Computed values

formula & case & theory & remark & quadrupole coupling C_Q of ¹⁷O [MHz] & field-gradient asymmetry η \\
\hline
amorphous InGaZnO4 of low density (5.53 g/cm³) & O atom (bonded to 2 In and 1 Zn; 3.23 Å from the defect) at an O vacancy holding one H (charge +1; as H on metal; the missing O was bonded to 3 In and 1 Ga; nearest metals Ga at 1.9 Å, In at 2.5 Å, In at 2.5 Å, In at 2.6 Å and Ga at 3.3 Å) & r2SCAN & such values missed their lab check; a learned potential made the glass & 4.86 & 0.59 \\